First-principles data

Compound & Space group & System & Functional & Remark & Result \\
\hline
gaseous BiI & - & name: bismuth monoiodide & B2GP-PLYP-D3(BJ)//ωB97X-D3(BJ) & not checked against measurements; probably a little low, as the bonds to iodine come out too short & VEA 1.49 eV \\
a-InGaZnO$_4$ cooled at a rate of 270 × 10¹² K/s & - & O atom (bonded to 2 In and 1 Zn; 3.80 Å from the defect) at an O vacancy holding one H (charge +1; as H on metal; the missing O was bonded to 1 Ga and 3 Zn; nearest metals Ga at 1.8 Å, Zn at 2.1 Å, Zn at 2.3 Å, Zn at 2.8 Å and Zn at 2.9 Å) & r²SCAN & not checked against measurements; a learned potential made the glass; without the cell's charged background, about 0.2 eV higher per unit of positive charge; with the core hole its sign may differ & initial-state O 1s binding energy relative to the average for oxygen in the defect-free film 0.15 eV; O 1s BE shift (initial state only, same atom, defective minus pristine) 0.01 eV \\
monoclinic ordered Ga$_{0.125}$Al$_{0.875}$N & No. 8 & lanthanum substituting for aluminum, ordered alloy, Wyckoff position 2a, coordinated by 4 N at an average distance of 1.90 Å & DD-RSH-CAM & - & highest thermodynamically stable charge state 2 e; lowest stable charge state 0.00 e \\
two-atom system of uncharged O and Hf in free space & - & lowest state found, E(AB) − E(A) − E(B) & scalar-relativistic LDA & not checked against measurements; lacks spin-orbit coupling, which matters here & interaction energy at a separation of 1.4 Å -5.990 eV; interaction energy at a separation of 1.5 Å -8.714 eV \\
reaction Rh(C2H4)2(acac)* + O* → Rh(C2H4)2* + CH3C(O)2CHC(CH3)O* on Rh(211) & - & acac: acetylacetonate & optB88-vdW//rev-vdW-DF2 & the same calculation in rev-vdW-DF2 missed its lab check; only an estimate, as no saddle converged & ΔE‡ from the separately adsorbed reactants 0.75 eV \\
Al substituted at the Ru position in non-crystalline Ru$_{37}$Ta$_{37}$N$_{26}$ & - & site average & r²SCAN & not checked against measurements; a learned potential made the glass; only 2 sites gave a value & substitutional formation energy referenced to bulk Al and bulk Ru -0.45 eV \\
Sc-doped tetragonal (P42/nmc) HfO$_2$ with Sc on 6.25% of cation sites and compensating vacancies on 1.56% of O sites & - & ε$_{xx}$ = ε$_{yy}$ = +2% referred to the polar phase's (111) plane, this phase's own lowest-energy orientation, one SQS realization, Hf$_{30}$Sc$_2$O$_{63}$ & r²SCAN & the same calculation in r2SCAN+rVV10 missed its lab check; the tetragonal cell is distorted, and is tetragonal only on average & one third of the trace of the static dielectric tensor at fixed strain 29.8; static κ normal to the film at fixed strain, fourfold axis about 55° off the film normal 25.2; lowest eigenvalue of the clamped static dielectric tensor 18.3; intermediate principal static dielectric constant (strain-clamped) 28.4; greatest principal value of the static relative permittivity tensor at zero strain change 42.8 \\
methylated a-SiO$_2$ slab modeling SiOCH, bearing 2.8 Si-CH$_3$ groups and 1.4 OH groups per nm² & - & Mo(C6H6)2 adsorbed, 1.45 nm² supercell & r2SCAN+rVV10 & not checked against measurements; a structure isn't fully relaxed; one patch of a glass that a learned potential made; the slab may have a lower form & E$_{ads}$ of the molecule (negative = bound) -0.76 eV \\
decomposition of chemisorbed or physisorbed CH$_3$CH(CH$_2$)CH$_3$ to surface-bound CH$_3$C(CH$_2$)CH$_3$ and H on Al/Ir-terminated IrAl(110) & - & - & r2SCAN+rVV10//rev-vdW-DF2 & the same calculation in rev-vdW-DF2 missed its lab check & E$_{TS}$ − E$_{IS}$, with the adsorbed reactant as initial state 0.48 eV \\
the gas-phase reaction Ta(NEtMe)5 + NH3 → Ta(NH2)(NEtMe)4 + HNEtMe & - & - & PBE0-D3(BJ) & - & imaginary frequency of the transition state (absolute value) 1269 cm⁻¹; internuclear distance of the partially broken N-H bond in the activated complex 1.249 Å; internuclear distance of the partially broken Ta-N bond in the activated complex 2.325 Å; transition-state N-H bond length (bond being formed) 1.343 Å; transition-state Ta-N bond length (bond being formed) 2.263 Å \\
w-Al$_{0.75}$Sc$_{0.25}$N with 6.25% O on the anion sublattice and 2.08% compensating vacancies on the cation sublattice & - & (0001) layer biaxially strained by -1%, one Al$_{35}$Sc$_{12}$N$_{45}$O$_3$ quasirandom cell, no configurational averaging & LDA & not checked against measurements & piezoelectrically stiffened longitudinal sound velocity along the c axis 9.31 km/s \\
SiO$_2$ on (001)-oriented Si$_{0.5}$Ge$_{0.5}$ strained to match the silicon lattice & - & O atom (bonded to 2 Si at 1.59 to 1.64 Å with an angle of 155°; 2.7 Å from the defect's centre; 0.3 Å into the amorphous SiO2 from the interface) at an O vacancy with added N (charge -1; 0.1 Å into the Si0.5Ge0.5 from the interface) in a stack & HSE06 ΔSCF & atoms' shifts narrowly missed their lab check; one small model of the interface; the alloy is an ordered stand-in; includes a wider rearrangement of the stack; atoms move off their sites & O 1s BE shift (reference: mean peak position inside the amorphous SiO$_2$, defect absent) -1.65 eV \\
gas-phase dissociation ReO3Me⁺ (rearranged) → ReO3 + CH3⁺ & - & - & ωB97M-V//ωB97X-D3(BJ) & not checked against measurements & dissociation energy at 0 K 2.96 eV \\
amorphous Al$_2$O$_3$ with 7.2×10¹⁴ OH/cm² & - & reaction OH* + FC6H4NH2 → C6H5FN* + H2O, 1.11 nm² supercell & rev-vdW-DF2//r2SCAN+rVV10 & not checked against measurements; one patch of a glass that a learned potential made; the slab has a lower form & energy of the adsorbed products relative to the separated reactants -0.24 eV; energy of the separated products relative to the separated reactants 0.22 eV; ΔE, separated reactants → separated products, annealed surface 0.03 eV; desorption energy of the gaseous by-product 0.45 eV \\
rhombohedral LiNbO$_3$ & No. 161 & hafnium substituting for niobium, each chemical potential set to the energy per atom of the pure element & rev-vdW-DF2 with HSE06 band edges & not checked against measurements & ΔH$_f$ (E$_F$ = E$_{VBM}$ + E$_g$/2) -0.72 eV; most stable charge state with the Fermi level at midgap -1 e \\
short-circuited Ir(111)/wurtzite Al$_{0.67}$Sc$_{0.33}$N(0001)/Ir(111) capacitor & - & 8 cation planes thick, ordered alloy with zigzag chains of the rarer cation, fcc Ir strained to fit the film, abrupt single-domain model, at the interface that the polarization points away from & r2SCAN+rVV10 & not checked against measurements & vertical distance between the outermost film cations and the electrode's surface plane 2.52 Å; Δz$_{buckling}$ (first electrode layer) 0.10 Å; electrode Bader charge (half nearest the interface) 1.21 e/nm²; average net charge on the film's outermost nitrogen atoms from Bader analysis -1.85 e; max. height of film N above the film's terminating cation layer 0.68 Å \\
gaseous TaEtCl & - & name: chloro(ethyl)tantalum & ωB97M-V//ωB97X-D3(BJ) & a ground state's spin is unsure & electronic spin-state splitting E$_{quartet}$ − E$_{doublet}$ 0.21 eV \\
Al(CH$_3$CH(CH$_2$)CH$_3$)2F surface species on the Al-terminated (110) facet of Al$_3$Ti & - & - & detailed balance with unit sticking on rev-vdW-DF2 & this method missed its lab check on binding energies; some starts fell apart, so it may be short-lived & log10 of the desorption rate constant in s⁻¹ at 200 °C 2.4; log10 of the desorption rate constant in s⁻¹ at 300 °C 5.2; log10 of the desorption rate constant in s⁻¹ at 400 °C 7.2 \\
[Ag(C$_2$H$_3$N$_3$)(H$_2$O)$_2$]⁺ in aqueous solution & - & distorted T-shaped, singlet, ligand bound by 1 ring N, protonated at ring N; ligand, in any protonation state: 1,2,4-triazole & B3LYP-D4/C-PCM with no outer waters & - & highest harmonic frequency 3842 cm⁻¹ \\
Ge–Ge scission by F⁻ in aqueous media (germanium modeled as the GeH(GeH$_3$)F–GeH$_3$ cluster) & - & extra explicit waters: 3, etchant: 1 M, mechanism: associative & LC-ωPBE-D3(BJ)/SMD//B3LYP-D4 & this method missed its lab check; a structure keeps a stray imaginary mode & ΔG of the second intermediate vs. separated reactants (bond broken, new group bound to the center, 25 °C) 144.9 kJ/mol \\
gas-phase bond fission of InF$_2$I yielding InF$_2$ + I & - & - & ωB97M-V//ωB97X-D3(BJ) & not checked against measurements & BDE at 0 K 2.53 eV \\
4H-SiC(0001) with 1 ML of H (one atop each surface Si) & - & reaction Si-H* + Ru(EtCp)2 → Si-Ru(EtCp)* + EtCpH (Ru(EtCp)2 = bis(ethylcyclopentadienyl)ruthenium), 0.98 nm² supercell & r2SCAN+rVV10 & not checked against measurements; on the hexagonally stacked one of this polytype's two terraces & energy of the separated products relative to the separated reactants 1.59 eV \\
amorphous HfO$_2$ with an unpassivated surface & - & etch step *Hf + *OH + HBr(g) → *Hf-Br + H2O(g) (HBr turning OH into H2O; once the site has reacted with 1 HBr), 1.19 nm² surface cell & r2SCAN+rVV10 & one patch of a glass that a learned potential made & bond distance of the new Hf–Br bond in the final state 2.62 Å \\
NbIr & Pmma & - & LAK & not checked against measurements; the lattice has imaginary phonons at 295 K in one or more functionals & A$_{FS}$ (sum of spin-up and spin-down) 36.2 Å⁻²; average Fermi velocity 5.37 ×10⁵ m/s; N(E$_F$) 0.743 states/(eV atom) \\
gaseous BCl2(PH3)⁻ & - & singlet, anion of: dichloro(phosphine)boron & ωB97X-D3(BJ) & - & r(B-Cl) (center to ligand) 1.803 Å; B–P interatomic distance 1.835 Å; Cl–B–Cl angle 114 °; bond angle ∠(Cl–B–P) 123 ° \\
CH3CC adsorbed on Ru(0001) precovered with 2.0 CN per nm² & - & 1.02 nm² cell & RPBE//rev-vdW-DF2 & the same calculation in rev-vdW-DF2 missed its lab check on clean surfaces & E$_{form}$ using CH$_4$ gas and H$_2$ gas as references 3.32 eV; adsorption energy difference from the bare surface (positive if weaker) 0.08 eV \\
cubic BAs & No. 216 & pure shear stress on the (111) plane in the [-1-12] direction & RPBE & not checked against measurements & engineering shear strain at peak shear stress 24.5 % \\
an O vacancy near the interface of GeO2 on Ge(001) & - & 2.1 Å into the amorphous GeO2 from interface 1, total charge 0, reaction: Ge-Ge + H2 → Ge-H + H-Ge & r²SCAN & one path at one site in one model; may include a change elsewhere in the stack; only H's modes are counted; not checked against measurements & zero-point energy correction to the forward activation energy, with hydrogen -0.019 eV; ΔE$_{ZPE}$‡ (forward, D) -0.014 eV; zero-point correction to the reverse barrier with hydrogen -0.097 eV; ZPE(transition state) − ZPE(final state) for deuterium -0.068 eV; ZPE correction to ΔE$_{rxn}$ with ordinary hydrogen (protium) 0.077 eV; ΔE$_{ZPE}$ (reaction, D) 0.055 eV \\
gas-phase dissociation Sb(SiMe3)⁺ (rearranged) → Sb⁺ + SiMe3 & - & - & ωB97M-V//ωB97X-D3(BJ) & not checked against measurements; an atom's spin-orbit lowering may be too small & dissociation energy at 0 K 3.37 eV \\
a-Si$_3$N$_4$ with 4.3 NH$_2$/nm² and 4.3 NH/nm² & - & reaction N-H* + MoO2Cl2 → N-MoO2Cl* + HCl at a full inhibitor layer of CF3C2H4SH (bound by CF3C2H4SH + NH2* → C3H4SF3* + NH3; 3.4 per nm²), 1.16 nm² surface unit cell, gas-phase pressure of 10 Pa & transition-state theory on r2SCAN+rVV10 & not checked against measurements; an unconfirmed saddle; its edge-sharing tetrahedra may be unusually reactive; one patch of a glass that a learned potential made; the slab has a lower form; with estimated vibrations & log10 of the prefactor of the reaction from the adsorbed state in s⁻¹ at 400 °C 12.4; common logarithm of the forward reaction rate coefficient (per second, from the adsorbed state) at 400 °C 1.6 \\
Br-terminated Ge(001)-(2×1) & - & reaction H(g) + Br* → HBr(g) (abstraction by a radical) at a surface Ge atom, 2.56 nm² surface cell & r2SCAN+rVV10 & - & zero-point energy correction to the adsorption energy before reaction 0.03 eV; zero-point energy correction to the reaction energy from the separated reactants to the separated products 0.14 eV \\
F⁻ + WSF$_3$⁺ ion-pair channel of gas-phase WSF$_4$ under electron impact & - & - & ωB97M-V//ωB97X-D3(BJ) & not checked against measurements & 0 K thermochemical threshold energy 10.08 eV \\